rev-vdW-DF2 run on P_Ti at the coincidence-site interface between C54 TiSi2(001) and bilayer graphene, 1 solute/0.59 nm², 1:4 surface cells, twisted by 0.1°, graphene strained by -2.8% and -3.4% in plane, shortest axis a and longest c (remark: the same calculation in r2SCAN missed its lab check; an idealized interface, with no sites tried inside the graphene; may depend strongly on the coverage; the fracture surfaces are metastable) finished: Rice-Wang change in the work of separation per solute atom (negative if embrittling) (solute on the TiSi2 fracture surface) = -0.49 eV
r2SCAN molecular dynamics run on hydroxylated β-Ga2O3(010), with 5.8 terminal OH and 5.8 bridging OH per nm², recoil ejection of H from the surface, kick along the outward normal to the H atom, which has 1 H-O bond to the surface and is outermost, 1.37 nm² cell at 0 K (remark: not checked against measurements) finished: outward kinetic energy left to the H once it has escaped (estimated after a recoil of 5.703 eV) = 0.14 eV, outward kinetic energy left to the H once it has escaped (estimated after a recoil of 7.821 eV) = 2.34 eV
r2SCAN+rVV10 run on amorphous SiO_x (x = 1.5) in a supercell of composition Si44O66, reaction Si-O + H2 → Si-H + H-O of one molecule with one Si-O bond, attack on Si bonded to 2 O and 2 Si, at one 1.66 Å bond chosen for a low-energy TS, the leaving O linking 2 Si at 147° (remark: this method missed its lab check on reaction energies; the glass is a bond-switching model) finished: free energy of reaction (each gas at 1 bar, 25 °C) = 1.49 eV, free energy of reaction (each gas at 1 bar, 400 °C) = 1.95 eV, free energy of reaction (each gas at 1 bar, 900 °C) = 2.56 eV
r²SCAN run on amorphous Ga-Zn mixed oxide with a molar Ga-to-Zn ratio of 5:1, O atom (bonded to 3 Ga; to 2 Ga without the defect; 2.58 Å from the defect) at an O vacancy holding two H (charge 0; as two H on metals; the missing O was bonded to 3 Ga; nearest metals Ga at 1.7 Å, Ga at 1.9 Å, Ga at 2.0 Å, Ga at 3.2 Å and Zn at 3.2 Å) (remark: not checked against measurements; a learned potential made the glass; includes a lasting rearrangement of the glass; with the core hole its sign may differ) finished: initial-state O 1s binding-energy shift (relative to its element's mean in the defect-free film) = -0.21 eV, initial-state O 1s binding-energy shift (relative to the same atom without the defect) = 0.38 eV
RPBE//r2SCAN+rVV10 run on bulk CuBr (F-43m), etch reaction CuBr(s) + 2 NH3(g) → CuBr(NH3)2(g) (remark: only r2SCAN+rVV10 has a lab check's verdict) finished: overall reaction energy per atom removed = -0.26 eV
ωB97M-V/SMD//B3LYP-D4 run on F⁻ attack, with NH4⁺, on the Si-Si bond of Si(OH)F-Si in water, at an edge site of a ten-atom Si cluster capped with H that models a Si(100) surface, extra explicit H2O: 3, etchant: 1 mol/L, preassociated, mechanism: associative (remark: this method missed its lab check) finished: Gibbs energy of the reactant complex relative to the separated reactants (25 °C) = 15.1 kJ/mol, Gibbs energy of the first intermediate relative to the separated reactants (adduct, 25 °C) = -3.4 kJ/mol, Gibbs energy of the second transition state relative to the separated reactants (Si-Si breaks, 25 °C) = 21.7 kJ/mol, Gibbs energy of the second intermediate relative to the separated reactants (with the bond broken and a new group on the center, 25 °C) = 18.9 kJ/mol, Gibbs energy of the third transition state relative to the separated reactants (H transfer, 25 °C) = 20.2 kJ/mol, Gibbs energy of the product complex relative to the separated reactants (25 °C) = -75.5 kJ/mol
PBEsol on r2SCAN+rVV10 geometries run on short-circuited TiN(111)/Hf0.5Zr0.5O2(001)/TiN(111) capacitor with a polar Pca2_1 film and Ti-terminated electrodes, ordered alloy slab spanning 8 cation planes, NaCl-structure TiN constrained to the film's in-plane lattice, one domain, abrupt interfaces, 1/2 extra nitrogen per outermost cation at the top interface, P referenced to cubic fluorite and pointing away from that interface (remark: not checked against measurements; the film became distorted at an interface) finished: out-of-plane electric field in the film (negative if it opposes the polarization) = -4.3 MV/cm
RPBE//rev-vdW-DF2 run on monatomic iodine adsorbed on the (100) facet of CoSi terminated by both Co and Si after adsorption of 13.7 silicon atoms per square nanometer, simulation cell of 1.17 nm² in the surface plane (remark: the same calculation in rev-vdW-DF2 missed its lab check on clean surfaces) finished: adsorption energy (negative if bound) = -2.34 eV, change in adsorption energy from the clean surface (positive if weaker) = -0.15 eV
r2SCAN+rVV10 run on polar Pca2₁ phase of Hf0.5Zr0.5O2 with 12.5 cat.% Gd and compensating vacancies on 3.12% of O sites, (111) thin film, in-plane biaxial strain 0%, one Hf14Zr14Gd4O62 quasirandom supercell, homogeneous ferroelectric switching along the Pbcm path in which O²⁻ penetrates the cation planes finished: mean travel of the anions relative to the cations = 0.773 Å, effective charge of an anion over its travel = -2.01 e
r²SCAN run on hexagonal BeO (P6_3mc), wurtzite phase, under pure shear stress on the (0001) plane in the [2-1-10] direction finished: strain normal to the plane (at 1.4% shear strain) = 0.0 %, strain normal to the plane (at 3.5% shear strain) = 0.1 %, strain normal to the plane (at 7% shear strain) = 0.2 %, strain normal to the plane (at 10.5% shear strain) = 0.5 %, strain normal to the plane (at 14% shear strain) = 0.8 %, strain normal to the plane (at 17.5% shear strain) = 1.1 %
r2SCAN + one-dimensional multiphonon theory with HSE06 coupling run on monoclinic InGaZnO4 (P2/m), W(In)-F(O) pair, ordered cation arrangement, In site coordinated by 6 O (mean bond 2.19 Å), O site coordinated by 1 Ga + 3 In (mean bond 2.15 Å), magnetization 1 μB in the +3 charge state and 2 μB in the +2 charge state (remark: the pair isn't bound at some charges; from an extrapolated curve; other routes probably dominate; such values missed their lab check badly, and real capture can be far faster) finished: direct multiphonon capture cross-section at 300 K (electron capture at charge +3) = 7.1e-18 cm²
RPBE + a Boltzmann size-effect model run on C14 YOs2, grain-boundary-free, perfectly rough surfaces (p = 0), orientationally averaged (remark: not checked against measurements; its bulk resistivity comes from a calculation that missed its lab check; the phonons aren't converged; the lattice has imaginary phonons at 295 K in one or more functionals; the mean free path is too short for Boltzmann transport to be reliable) finished: square-wire resistivity at 295 K (5 nm wide) = 120 μΩ cm, square-wire resistivity at 295 K (10 nm wide) = 108 μΩ cm, square-wire resistivity at 295 K (20 nm wide) = 102 μΩ cm, square-wire resistivity at 295 K (50 nm wide) = 98.7 μΩ cm
HSE run on wurtzite AlN, V(Al)-Be(Al) pair, ground-state configuration in each charge state (remark: the spin is unsure; not checked against measurements) finished: relaxation volume (charge 0) = 2.0 Å³, slope of the formation energy with tensile biaxial strain in the (001) plane (charge 0) = -5 meV/%, slope of the formation energy with tensile strain under uniaxial stress along [100] (charge 0, minimum over orientations) = -3 meV/%, slope of the formation energy with tensile strain under uniaxial stress along [100] (charge 0, maximum over orientations) = 0 meV/%
r²SCAN run on alpha-quartz SiO2, Zr(Si)-S(O) pair, spin magnetic moments of 1 and 0 μB in charge states +3 and +2, respectively, metastable in charge state +2 (remark: it has rearranged away from the named sites; an unsure charge correction; one vibration describes it poorly; from an extrapolated curve; such barriers missed their lab check, and real ones can be far lower) finished: Marcus capture barrier (hole capture at charge +2) = 0.27 eV
BEEF-vdW on rev-vdW-DF2 geometries run on bare α-Al2O3(0001), ordered monolayer of the phosphonic acid C7H9O3P (R-PO(OH)2 → RPO3H* + H*, R = benzyl, H* on a surface anion), 5.11 molecules per nm², 2 per cell (remark: this kind of calculation missed its lab check; such changes were mostly too negative; protons moved, so the layer isn't quite the equation's product; the molecules pull a cation off the surface, and may etch it) finished: change in work function on coating (the step in the vacuum level, with no band bending) = -0.66 eV
LC-ωPBE-D3(BJ)/SMD//B3LYP-D4 run on the aqueous cleavage of the Si-C bond of SiF3-C(SiH3)3 (a cluster model of SiC or SiCO) by F⁻, 3 further explicit waters, etchant at 1 mol/L, associative path (remark: this method missed its lab check) finished: Gibbs energy of the product complex relative to the separated reactants (25 °C) = -89.6 kJ/mol